orthorhombic TlPd₂TiO₅ (space group Cmmm)
functional: r²SCAN
magnetization M: 0.00 μB per atom

triclinic Cu₂PdGeO₅ (space group P1̄)
functional: r²SCAN
magnetization M: 0.00 μB per atom

cubic CaCu₃Ge₄O₁₂ (space group Im3̄)
functional: r²SCAN
magnetization M: 0.15 μB per atom

triclinic Lu₅Cu₃O₁₂ (space group P1)
functional: r2SCAN+U
magnetization M: 0.00 μB per atom

tetragonal Ti₃NbGe₂ (space group I4mm)
functional: r²SCAN
magnetization M: 0.00 μB per atom

rhombohedral InThMo₂N₅ (space group R3)
functional: r2SCAN+rVV10
magnetization M: 0.00 μB per atom

hexagonal Ba₅Mo₂Tc₃O₁₅ (space group P6₃/mmc)
functional: SCAN
magnetization M: 0.00 μB per atom

Mn2Co4GeAs (space group P4/mmm)
functional: r²SCAN
magnetization M: 1.38 μB per atom